IrRu4Ag (P3m1) by MACE-MPA-0 (machine-learned potential) -> bulk modulus 254 GPa
NbAgCu4 (F-43m) by r²SCAN -> density 9.470 g/cm³, mean distance to the nearest neighbour 2.555 Å, lattice constant a 6.833 Å, mean distance from the Ag site to its 16 nearest neighbours 2.864 Å
TaFeGa5 (P4/mmm), -2.25% biaxial strain in the (001) plane by r²SCAN -> volume 14.8 Å³ per atom
Ga2AlB3N6 (P-62m) by PET-OMat-S+D3(BJ) (machine-learned potential) -> lowest optical phonon at the zone centre (negative if imaginary) -312.3 cm⁻¹